DFT results

a-InZnO (In:Zn = 5:1), O atom (bonded to 3 In and 1 Zn at 2.01 to 2.36 Å), pristine structure from quench run 5
functional: LAK on r2SCAN geometries
remark: such values missed their lab check; a learned potential made the glass
nuclear quadrupole coupling constant C_Q of ¹⁷O: 1.52 MHz

a-GaZnO (Ga:Zn = 1:1), O atom (bonded to 1 Ga and 2 Zn; 2.74 Å from the defect) at an O vacancy (charge 0; the missing O was bonded to 1 Ga and 2 Zn; nearest metals Ga at 1.5 Å, Zn at 1.6 Å, Zn at 1.8 Å, Zn at 2.9 Å and Zn at 3.8 Å)
functional: r2SCAN meta-GGA
remark: such values missed their lab check; a learned potential made the glass
nuclear quadrupole coupling constant C_Q of ¹⁷O: 4.98 MHz
electric-field-gradient (EFG) asymmetry η: 0.62